conversion of MoH$_2$* and H* to MoH* and H$_2$* on the mixed Mo–N termination of β-Mo$_2$N(001) / rev-vdW-DF2 / r(Mo···H) of the scissile bond in the transition structure 2.38 Å / transition-state H–H distance for the bond being formed 1.10 Å / magnitude of the imaginary vibrational wavenumber at the saddle point, slab kept rigid 662 cm⁻¹ / q$_{ads}$(TS), net Bader charge -0.47 e / ZPVE correction to the forward barrier height -0.03 eV